First-principles data

formula	space group	case	functional	remark	result
bare Ru(0001)	-	reaction Ru(acac)2(CO)2 → Ru(acac)(CO)2* + acac* (Ru(acac)2(CO)2 = bis(acetylacetonato)dicarbonylruthenium), 1.57 nm² cell	r2SCAN+rVV10	this method missed its lab check on barriers; a higher saddle may lie on the way; crowded by its periodic images	energy of the transition state with respect to the separated reactants -3.49 eV
gas-phase DEA channel Al(O2CH)2 + e⁻ → Al(O2CH) + O2CH⁻	-	-	CCSD(T)//ωB97X-D3(BJ)	not checked against measurements	thermochemical threshold Eth(0 K) 0.41 eV
homogeneous gas-phase protolytic reaction between WCl6 and N2H4 producing W(NH2NH)Cl5 and HCl	-	-	transition-state theory with Eckart tunneling on ωB97M-V//ωB97X-D3(BJ)	this method missed its lab check on rates	log10 k_HPL at 100 °C (k in cm³/molecule/s) -20.6; log10 k_HPL at 200 °C (k in cm³/molecule/s) -19.1; log10 k_HPL at 300 °C (k in cm³/molecule/s) -18.1; log10 k_HPL at 400 °C (k in cm³/molecule/s) -17.4
theta-aluminum oxide	-	Al-site vacancy (V(Al)), charge +1, spin 1, on the Al site with 4 O at a mean 1.77 Å, about C1 symmetry, nucleus: O with 4 Al at 1.81 to 2.03 Å, 2.65 Å from the atom with the most spin	r2SCAN on HSE06 geometries	the state is in doubt	¹⁷O NQCC -1.06 MHz; atomic spin population (Voronoi partitioning) 0.032 electrons
CaF2(111) surface	-	reaction CaBr* + F* → Ca vacancy + CaFBr(g) at a top Ca atom (originally bonded to 7 F), periodic surface cell, 1.52 nm² in area	rev-vdW-DF2//r2SCAN+rVV10	not checked against measurements	E_des(etch product) 5.81 eV
rearranged form of amorphous InGaZnO4 with OH, after replacing 6.9 OH per nm² by Br	-	removal of one surface atom as InBr3(g), 1.16 nm² cell	HSE06//r2SCAN+rVV10	not checked against measurements; a rebuilt layer, which a real surface needn't reach; an upper bound; one patch of a glass that a learned potential made	lowest removal energy found among the sites, with any ligands supplied by the surface 2.73 eV
tetragonal (P42/nmc) HfO2 with Y on 6.25% of the cation sites and compensating vacancies on 1.56% of the O sites, with the dopants filling adjacent cation planes in turn, normal to the polar phase's c axis	-	stress-free, Hf30Y2O63 cell	r2SCAN+rVV10	not checked against measurements	calculated band gap (counting any defect levels) 4.9 eV
gaseous ReOF2⁻	-	triplet, anion of: difluorooxorhenium	r2SCAN-D4//ωB97X-D3(BJ)	a ground state's spin is unsure	Eel(S = 0) − Eel(S = 1) 0.15 eV
CpH adsorbed on Si-terminated TaSi2(10-12)	-	-	optB88-vdW//rev-vdW-DF2	the same calculation in rev-vdW-DF2 missed its lab check on binding energies	Gibbs adsorption energy within the harmonic approximation at 200 °C and 10 Pa 0.18 eV; Gibbs adsorption energy within the harmonic approximation at 300 °C and 10 Pa 0.47 eV; Gibbs adsorption energy within the harmonic approximation at 400 °C and 10 Pa 0.75 eV
4L MoSe2 (AbA/BcB/CbC/BaB)	-	sites labeled bottom to top, uppercase for anions and lowercase for cations	LDA	not checked against measurements; the LDA lacks long-range dispersion	areal binding energy per interlayer interface 13.12 meV Å⁻²
w-AlN:Y with Y at 33.3% of cation sites	-	(0001)-oriented film at -2% biaxial strain, single Al32Y16N48 special quasirandom structure	LDA	not checked against measurements	lattice parameter a 3.258 Å; c lattice parameter 5.227 Å
the gas-phase dissociative ionization e⁻ + AsHBr2 → AsHBr⁺ + Br + 2 e⁻	-	-	B2GP-PLYP-D3(BJ)//ωB97X-D3(BJ)	not checked against measurements	thermochemical threshold Eth(0 K) 11.27 eV
isolated neutral Ca–Re atom pair	-	lowest-lying state found, rV(r)/(Z_1Z_2) in atomic units	scalar-relativistic r2SCAN	not checked against measurements; lacks spin-orbit coupling, which matters here	screening function Φ(R = 1.6 Å) 0.000572; screening function Φ(R = 1.8 Å) 0.000205; screening function Φ(R = 2 Å) 2.93e-05; screening function Φ(R = 2.2 Å) -5.43e-05; screening function Φ(R = 2.4 Å) -8.76e-05
porous organosilicate glass (SiCOH) with two methyl groups to three Si (modelled as Si27C18O45H54)	-	one Ar atom	transition-state theory on r2SCAN on r2SCAN+rVV10 geometries	not checked against measurements; the glass is a bond-switching model; may be far too high, as there is hardly a barrier; uncertain by an order of magnitude or more; a real film may be far more permeable; in some cells the top is approximate, as no saddle converged	common logarithm of the infinite-dilution permeability in mol m⁻¹ s⁻¹ Pa⁻¹ at T = 25 °C (median of 5 supercells) -12.5; common logarithm of the infinite-dilution permeability in mol m⁻¹ s⁻¹ Pa⁻¹ at T = 200 °C (median of 5 supercells) -12.6; common logarithm of the infinite-dilution permeability in mol m⁻¹ s⁻¹ Pa⁻¹ at T = 400 °C (median of 5 supercells) -12.5
β-Ga2O3	C2/m	N on O's site next to Sn on Ga's site, charge 0, on the O site with 4 Ga at 1.87 to 2.07 Å and the Ga site with 6 O at 1.94 to 2.07 Å, atom: Sn with 5 O at 2.04 to 2.14 Å and 1 N at 2.06 Å, part of the defect	r2SCAN ΔSCF	such values missed their lab check, which had only other elements	Sn 3d core-level binding energy shift relative to substitutional Sn on the Ga site in charge state +1 -0.84 eV; initial-state Sn 3d binding-energy shift with respect to the Sn_Ga defect with charge +1 -0.76 eV; final-state contribution to the Sn 3d core-level shift relative to Sn on the Ga site in charge state +1 -0.08 eV
bare anatase TiO2(101)	-	etch step *OH + *OH → *O + H2O(g) (H2O forming from OH and a neighbouring OH; once the site has reacted with 2 HCl), 1.16 nm² cell	transition-state theory on HSE06-D3(BJ)//r2SCAN+rVV10	not checked against measurements; the initial surface may have a lower form; the products lie above the transition state	decimal logarithm of the rate constant for surmounting the barrier (s⁻¹) at T = 25 °C -1.1; decimal logarithm of the rate constant for surmounting the barrier (s⁻¹) at T = 250 °C 4.7; decimal logarithm of the rate constant for surmounting the barrier (s⁻¹) at T = 600 °C 7.7
one gold atom on an unsupported 1H-WSe2 monolayer with two neighbouring columns of selenium removed	-	relaxed adsorption geometry	r2SCAN+rVV10	this method missed its lab check	distance of the atom from the monolayer mid-plane 2.05 Å
the aqueous half-reaction [Cr(OH)(H2O)5]²⁺ + e⁻ ⇌ [Cr(OH)(H2O)4]⁺ + H2O	-	-	r2SCAN-D4/SMD//B3LYP-D4 with no outer waters and a literature proton hydration energy	the same calculation in ωB97M-V/SMD missed its lab check; the method's mean absolute error on like measurements is 0.26 V	standard potential E° vs. SHE -0.68 V
Cl-terminated m-HfO2(-111) (9.2 Cl nm⁻²)	-	reaction Hf(PEt3)* + PEt3(g) → Hf(PEt3)2* at a top Hf atom (originally bonded to 4 O and 3 Cl), periodic surface cell, 1.31 nm² in area	r2SCAN+rVV10	not checked against measurements; a state may be metastable; crowded by its periodic images; includes the strain of a crowded layer; may include a rearrangement of the surface	reaction energy of the ligand's uptake -1.27 eV
orthorhombic TiSi2 (titanium disilicide)	Fddd	C54 cell with b < a < c, fully relaxed shear deformation in the (011)[01-1] slip system	r2SCAN	-	energy increase ΔE relative to the unsheared crystal at 1.4% shear strain 1.2 meV per atom; energy increase ΔE relative to the unsheared crystal at 3.5% shear strain 7.6 meV per atom; energy increase ΔE relative to the unsheared crystal at 7% shear strain 29.3 meV per atom; energy increase ΔE relative to the unsheared crystal at 10.5% shear strain 64.4 meV per atom; energy increase ΔE relative to the unsheared crystal at 14% shear strain 112.1 meV per atom; energy increase ΔE relative to the unsheared crystal at 17.5% shear strain 170.1 meV per atom
tetragonal (P42/nmc) ZrO2 doped with Y on 6.25% of the cation sites, with compensating vacancies on 1.56% and uncompensated vacancies on 3.12% of the O sites	-	zero pressure, one Zr30Y2O61 SQS	r2SCAN+rVV10	not checked against measurements	mean optical dielectric constant 5.46
hexagonal NbN (niobium mononitride)	P-6m2	Mo diffusing by the vacancy mechanism, substitutional on the Nb site, paired with V_Nb	r2SCAN	-	net atomic charge of Mo from Bader analysis, lowest-energy state 1.26 e; local magnetic moment on Mo in the most stable configuration 0.0 μ_B; relaxation volume in the lowest-energy state -6.5 Å³; shortest Mo-N distance in the lowest-energy state 2.13 Å
Si vacancy near the pseudomorphic Si0.75Ge0.25/Si(001) interface	-	2.1 Å into the Si0.75Ge0.25 from interface 1, site bonded to 4 Si	TASK	one site in one model; shallow levels aren't counted; a nearby site is lower; a lower state of another sort isn't counted	q(EF = E_VBM), Si0.75Ge0.25 0.00 e; stable charge state at the CBM of Si0.75Ge0.25 -2 e
tetragonal LaSi2 (lanthanum disilicide)	I4_1/amd	interstitial Si (Si(i)), lowest-energy non-dumbbell interstitial found, in an open site	RPBE + dilute-defect thermodynamics with r2SCAN vibrations	not checked against measurements	base-10 logarithm of the equilibrium number of defects per lattice site at 400 °C in the stoichiometric compound -14.7; log10 ceq (per lattice site) at 400 °C, La-rich by 0.2 at.% -18.1; log10 ceq (per lattice site) at 400 °C, Si-rich by 0.2 at.% -13.2
amorphous oxide with a metal composition of In:Ga:Zn = 2:2:1	-	Ga atom (bonded to 5 O at 1.84 to 2.08 Å), quenched sample no. 4, free of defects	r2SCAN with semicore states	such values missed their lab check; a learned potential made the glass	⁷¹Ga C_Q -13.7 MHz
bare TiN(100) surface	-	reaction [C2H6N]* + Mo(C6H6)2 → [C2H6N]Mo(C6H6)* + C6H6 at a full inhibitor layer of bis(dimethylamino)dimethylsilane (bound by SiMe2(NMe2)2 → SiC4H12N* + C2H6N*; 1.1 per nm²), 1.78 nm² of surface per supercell	rev-vdW-DF2//r2SCAN+rVV10	not checked against measurements; a structure isn't fully relaxed; other bonds change too	reaction energy between isolated reactants and isolated products -0.33 eV
hydroxylated (101) face of α-cristobalite (SiO2) bearing 4.9 Q³ silanols per nm²	-	etch step (*NH)SiF3 + H2O(g) → *NH2 + SiF3(OH)(g) (H2O breaking the last Si-N back bond), simulation box with 1.63 nm² in-plane area	HSE06-D3(BJ)//r2SCAN+rVV10 with a ωB97M-V cluster correction	not checked against measurements	adsorption energy ΔE_ads of the unreacted species (more negative = more strongly bound) -0.78 eV; ΔE_rxn with reactants and products at infinite separation -0.09 eV; adsorbed product complex energy with respect to the isolated reactants -1.04 eV
α-AlF3(01-12) with an added AlF3 monomer	-	reaction Al(CH3)* + 2 F* → AlF2(CH3)(g) at the added Al atom (originally bonded to 5 F), periodic surface cell, 1.92 nm² in area	ωB97M-V//r2SCAN+rVV10	not checked against measurements	E_des(etch product) 3.24 eV
hexagonal gallium(III) nitride	-	Mg–vacancy complex (Mg(Ga)–V(N)), net charge 0 e	r2SCAN	such values missed their lab check	ΔEB(N 1s) relative to the perfect crystal (initial state, mean of 3 atoms 2.5 Å from the defect centre) -0.69 eV; ΔEB(N 1s) relative to the perfect crystal (initial state, mean of 5 atoms 3.3 Å from the defect centre) 0.16 eV; nitrogen 1s initial-state core-level shift (CLS) in binding energy with respect to the pristine crystal, for the one atom with the lower value among 2 inequivalent types 4.1 Å from the center of the defect -0.04 eV; initial-state N 1s core-level binding energy shift relative to the pristine crystal for an atom 4.1 Å from the defect center (higher value of 2 inequivalent site types at that distance) 0.16 eV
bare Ir(111) surface	-	C atom (in C9H15Pt; bonded to 3 C and Pt) of the adsorbed product of the step Pt(MeCp)Me3 → C9H15Pt* + H* (Pt(MeCp)Me3 dissociates at a C-H bond of the ring's methyl), at a coverage of 0.98/nm²	r2SCAN+rVV10	the product may have lower forms	minimum bond distance r_min(C–C) 1.45 Å; C-C bond length (max) 1.46 Å; C-Pt bond distance 2.48 Å; height h above the top non-H atom of the adsorbate-free slab 2.3 Å
the gas-phase dissociative electron attachment e⁻ + SiH2Ph → SiH2⁻ + Ph	-	-	ωB97M-V//ωB97X-D3(BJ)	not checked against measurements	thermochemical threshold Eth(0 K) 2.18 eV
isolated neutral Tc–Os atom pair	-	lowest electronic state found, unrestricted calculation	scalar-relativistic PBE0	unlike r2SCAN's	twice the total spin projection (2S_z) at 0.35 Å 3